DFT results

| crystal | space group | theory | result |
|---|---|---|---|
| Al2CaBa2Ge2 | Immm | DFT-r2SCAN | formation energy from the elements -0.56 eV atom⁻¹ |
| C10H4Ba2O9 | C2/c | r2SCAN+rVV10 shifted to the HSE06 gap | long-wavelength refractive index 1.82; ε∞ 3.32; refractive index n (λ = 589 nm) 1.87; birefringence in the long-wavelength limit 0.220; Δn(589 nm) 0.252; Abbe value 22 |
| Sn(IO3)4 | P-1 | r2SCAN+rVV10 | 24 component of the elastic stiffness tensor in Voigt notation -12.2 GPa; 25 component of the elastic stiffness tensor in Voigt notation 1.7 GPa; 26 component of the elastic stiffness tensor in Voigt notation -3.8 GPa; 34 component of the elastic stiffness tensor in Voigt notation -13.8 GPa; 35 component of the elastic stiffness tensor in Voigt notation -5.5 GPa; 36 component of the elastic stiffness tensor in Voigt notation -1.7 GPa |
| RbPdIrO6 | P312 | DFT-HSE06 | theoretical energy band gap 0.71 eV |
| In2MnCl4 | Pbam | r2SCAN+U+rVV10 | number of 3d electrons per manganese atom in filled states 5.2; DOS-weighted average of E − E_VBM over occupied Mn 3d states -3.72 eV; number of 5s electrons per indium atom in filled states 1.8; DOS-weighted average of E − E_VBM over occupied In 5s states -2.65 eV; number of 5p electrons per indium atom in filled states 0.9; number of 3p electrons per chlorine atom in filled states 5.5 |
| Al7Fe2MgLa | Pbam | DFT-r2SCAN | number of 3p electrons per aluminum atom in filled states 2.2; occupied Al 3p band center relative to the Fermi level -3.36 eV |
| Hf6CuAl2 | P-62m | DFT-r2SCAN | shear modulus G 73.1 GPa; Young's modulus (Y) 184 GPa; Poisson ratio 0.26; ρ_calc 11.1 g/cm³; bulk modulus B 125 GPa; AU 0.07 |
| AuLaGe3 | Cmcm | DFT-r2SCAN | number of 5d electrons per lanthanum atom in filled states 2.0; occupied La 5d band center relative to the Fermi level -3.13 eV; number of 4f electrons per lanthanum atom in filled states 0.2; occupied La 4f band center relative to the Fermi level -1.55 eV; number of 5d electrons per gold atom in filled states 9.5; occupied Au 5d band center relative to the Fermi level -5.58 eV |